Computed values

Crystal & Space group & System & Method & Result \\
\hline
SnPb3STeSe2 & Pmm2 & - & GGA-PBEsol & arithmetic mean of the Voigt and Reuss shear moduli 22.78 GPa; VRH Young's modulus 58.76 GPa; maximum zone-centre phonon frequency ω_max of the modelled cell 179.2 cm⁻¹; enthalpy of mixing ΔH_mix from the Pmm2 end members SnPb3STe3 and SnPb3SSe3 11.85 meV per atom; Poisson's ratio (Voigt–Reuss–Hill average) 0.290; isotropic aggregate VP 3.176 km s⁻¹ \\
BaMg2In2 & I4/mmm & - & PET-MAD-S 1.6 (machine-learned potential) & volume 29.9 Å3/atom \\
V2PdSi2 & Immm & - & HSE03 & DOS within ~0.2 eV of EF 0.381 states/eV per atom \\
TiAuIn2 & P4/mmm & - & vdW-DF-cx & formation enthalpy -0.26 eV per atom \\
Mg4IrCu & I422 & - & HSE06 & c33 136.8 GPa; c44 43.56 GPa; Poisson's ratio (Voigt–Reuss–Hill average) 0.244; isotropic aggregate VP 4.822 km s⁻¹; shear sound speed (polycrystalline) 2.805 km s⁻¹; Debye temperature from elastic constants 352.3 K \\
LaNi2P2 & I4/mmm & under 2.5 GPa pressure & GGA-PBEsol & DOS within ~0.2 eV of EF 0.363 states/eV per atom; ħω_p (directional average) 4.072 eV; Drude plasma frequency for light polarized in the basal plane 3.877 eV; ħω_p,c 4.435 eV; mean ρ0 × λ over crystal directions 14.90 10⁻¹⁶ Ω m²; (ρλ)_ab 16.49 10⁻¹⁶ Ω m² \\
TaInS2 & P-6m2 & - & TPSS & volume 21.0 Å3/atom \\
ordered Mg0.5Hg0.5S0.25Se0.75 & P3m1 & ε_biax = -2% in the (10-10) plane & PET-OMAD-S (machine-learned potential) & energy difference ΔE with respect to the unstrained lattice 3.976 meV per atom; average in-plane normal stress (+ tensile, − compressive) -1.216 GPa \\